DFT results

According to transition-state theory on RPBE//r²SCAN+rVV10, the reaction O-Co(iPr-amd)* + H2O + H2O → O-Co(OH)* + HiPr-amd + H2O (co-reactant's ligand exchange; following O-H* + Co(iPr-amd)2 → O-Co(iPr-amd)* + HiPr-amd; the grafted Co is bonded to one O and one OH of the surface; iPr-amd = N,N'-diisopropylacetamidinato) on silanol-terminated SiO2(101) in the α-cristobalite structure, αOH = 4.9 OH/nm² (single silanols only) (in-plane supercell area 1.63 nm²) (remark: r2SCAN+rVV10 missed its lab check on barriers; the products lie above the transition state; the reference surface isn't in its lowest form; the reference surface relaxed to a lower form) has a log10 of the rate constant of crossing the barrier in s⁻¹ (from the adsorbed state, 100 °C) of 10.5, a log10 of the rate constant of crossing the barrier in s⁻¹ (from the adsorbed state, 200 °C) of 10.8, a log10 of the rate constant of crossing the barrier in s⁻¹ (from the adsorbed state, 300 °C) of 11.0 and a log10 of the rate constant of crossing the barrier in s⁻¹ (from the adsorbed state, 400 °C) of 11.1.

According to transition-state theory on rev-vdW-DF2//r²SCAN+rVV10, the reaction SbH3(g) → SbH2* + H* (dissociative adsorption) at the two atoms of the upper terrace's last dimer (bare Si and bare Si) on otherwise H-covered Si(001)-2×1 with rebonded SB steps (4.73 nm² cell) (remark: r2SCAN+rVV10 missed its lab check on barriers; a barrierless path may exist; a lower path may exist) has a log10 of the rate constant of crossing the barrier in s⁻¹ (from the adsorbed state, 800 °C) of 12.2 and a log10 of the rate constant of crossing the barrier in s⁻¹ (from the adsorbed state, 1000 °C) of 12.2.

According to transition-state theory on ωB97M-V//r²SCAN+rVV10, the reaction N-HfCl3* + N2H4 → N-HfCl2(NHNH2)* + HCl (co-reactant's ligand exchange; following N-H* + HfCl4 → N-HfCl3* + HCl; the grafted Hf is bonded to one N and three NH2 of the surface) on β-Si3N4(0001) substrate with reactive-site densities of 6.0 NH2/nm² and 6.0 NH/nm² (in-plane supercell area 1.50 nm²) (remark: r2SCAN+rVV10 missed its lab check on barriers; a higher saddle may lie on the way; the products lie above the transition state; this method's largest rise lies between other states) has a log10 of the rate constant of crossing the barrier in s⁻¹ (from an intermediate, 100 °C) of -5.0 and a log10 of the rate constant of crossing the barrier in s⁻¹ (from an intermediate, 200 °C) of -1.3.

According to transition-state theory on rev-vdW-DF2//r²SCAN+rVV10, the reaction AsHC(CH3)3* → AsH* + H* + CH2C(CH3)2(g) (β-hydride elimination; the group's β H atom goes to a surface Ge atom that is two bonds from its site) at the two atoms of one dimer (Ge-AsHC(CH3)3 and Ge-H) on otherwise clean Ge(001)-2×1 (2.56 nm² cell) (remark: not checked against measurements; a lower path may exist) has a log10 of the rate constant of crossing the barrier in s⁻¹ (300 °C) of -4.6, a log10 of the rate constant of crossing the barrier in s⁻¹ (400 °C) of -2.0 and a log10 of the rate constant of crossing the barrier in s⁻¹ (500 °C) of 0.0.